[HSE06 ΔSCF] Al₂O₃ on In₀.₅Ga₀.₅As(001) (As-term.), As atom (bonded to 1 Al at 2.42 Å, 1 Ga at 2.45 Å and 1 In at 2.62 Å; 4.9 Å from the defect's centre; 0.7 Å into the In0.5Ga0.5As from the interface) at an O vacancy (charge 0; 1.0 Å into the amorphous Al2O3 from the interface) in a stack (remark: atoms' shifts narrowly missed their lab check; one small model of the interface; the alloy is an ordered stand-in; includes a wider rearrangement of the stack): As 3d chemical shift relative to the same atom in the absence of the defect = -0.71 eV
[PBEsol ΔSCF on r2SCAN geometries] zinc-blende gallium monoarsenide, complex of a Cu-on-Ga substitution and a B-on-Ga substitution, charge 0, atom: As with 1 B at 2.13 Å, 1 Cu at 2.40 Å and 2 Ga at 2.48 to 2.52 Å, 2.1 Å from the defect (remark: such values missed their lab check; the ground state's spin is unsure; one k-point can split like atoms by about 0.3 eV; less sure, as charge may have moved towards the hole): ΔBE(As 3d) vs. defect-free bulk = -0.22 eV
[PBEsol ΔSCF on r2SCAN geometries] diamond (carbon), complex of a substitutional Mg impurity and a substitutional As impurity, charge -1, atom: As with 3 C at 1.82 Å and 1 Mg at 2.16 Å, part of the defect (remark: such values missed their lab check; one k-point can split like atoms by about 0.3 eV): ΔEB(As 3d) relative to As_C (q = +1) = -4.20 eV
[HSE06 ΔSCF on r2SCAN geometries] c-boron monoarsenide, Sc-on-B substitution, charge 0, atom: As with 3 B at 2.10 Å and 1 Sc at 2.91 Å, 1.9 Å from the defect (remark: such values missed their lab check; one k-point can split like atoms by about 0.3 eV): ΔBE(As 3d) vs. defect-free bulk = -0.90 eV
[HSE06 ΔSCF on r2SCAN geometries] zinc-blende AlAs in F-43m, vacancy of Al next to a vacancy of As, charge 0, atom: As with 4 Al at 2.41 to 2.51 Å, 4.0 Å from the defect (remark: such values missed their lab check; one k-point can split like atoms by about 0.3 eV): ΔBE(As 3d) vs. defect-free bulk = 0.42 eV